First-principles data

SnBaGe3O9 [P-6c2], (11-22)-oriented surface by r2SCAN meta-GGA → surface formation energy 1.09 J/m²
ZnNa2SiO4 [Pc] by r²SCANh, of the electrons alone, at long wavelengths → birefringence 0.019, refractive index 1.599
GaAlN2 [Pmc21] by r²SCAN with independent particles and HSE06's gap, at 589 nm → double refraction at 589 nm (if that is longer than the direct-gap wavelength) 0.034, n at 589 nm (for ħω < direct E_g) 2.15
GaBiO3 [Pcca] by DD-RSH-CAM with spin-orbit coupling → offset of the lowest direct gap above the band gap calculated with DD-RSH-CAM 0.02 eV
Fe4GdB [P6/mmm] by r2SCAN meta-GGA → calculated density 8.18 g/cm3, energy relative to competing phases -7 meV per atom, E_coh 4.97 eV atom⁻¹, density of states at the Fermi energy 0.39 per eV per atom
double perovskite NbHoBa2O6 by r²SCAN0, of the electrons alone, at long wavelengths → birefringence 0.000, refractive index 2.005
Nb2Zr2C3 [R-3m] by r²SCAN+rVV10 → net magnetization 0.00 Bohr magnetons per atom
AuCaO2 [C2/m] by an optimally tuned hybrid (PBE-based, with a spin-orbit correction) → calculated E_g^dir − E_g (optimally tuned hybrid) 0.13 eV
Y2SiP [Cmcm] by r2SCAN meta-GGA → enthalpy of formation -1.37 eV atom⁻¹
Ta2KSe4 [Pm] by r²SCAN+rVV10 → Drude plasma frequency for E ∥ a 0.86 eV, unscreened plasma frequency along b 1.80 eV, unscreened plasma frequency along c 0.71 eV, maximum plasma frequency over all directions 1.80 eV
Y2MnFeO6 [P21/c] by Boltzmann equation in r²SCAN+U (remark: without scattering by spins) → lattice thermal conductivity anisotropy κ_max/κ_min at room temperature (r2SCAN+U, BTE) 1.48, lattice thermal conductivity along the least conductive direction at room temperature (BTE, r2SCAN+U) 3.55 W/mK, average lattice thermal conductivity at room temperature (r2SCAN+U) 4.34 W/mK
GaSiO3 [P-31m] by r2SCAN meta-GGA → phononic thermal conductivity κ_ph parallel to the crystallographic a axis at room temperature from the BTE at the r2SCAN level 49.65 W/mK, r2SCAN lattice thermal conductivity κ_L in the b direction at room temperature from the phonon Boltzmann equation 49.65 W/mK, lattice thermal conductivity κ_L in the c direction at room temperature from the phonon BTE with the r2SCAN functional 29.91 W/mK, κ-weighted median phonon MFP (r2SCAN, BTE, 300 K) 293.9 nm, r2SCAN-BTE orientationally averaged lattice thermal conductivity at room temperature in the isotopically pure limit 43.65 W/mK, four-phonon contribution to the total scattering rate of heat-carrying phonons at room temperature (BTE, r2SCAN) 2.3 %